Computed values

At the r2SCAN meta-GGA level, the crystalline Ir/a-HfSiO4 interface, with 2 O/nm² at the interface (remark: a learned potential made the glass; this method failed its lab check) shows an effective work function of 5.730 eV.
At the r2SCAN meta-GGA level, the Pt3Sr/a-SiO2 interface (remark: a learned potential made the glass) shows an effective work function of 3.352 eV, a work function of the parted electrode of 2.261 eV and a unrelaxed work of separation of 1.375 J/m².